{"formula": "monoclinic B12 Ge2 Mg1", "sg": "C2/m", "xc": "Meep, on r2SCAN+rVV10 with the gap of HSE06", "efficiency of one zone of a flat lens at a wavelength of 633 nm [%]": 80}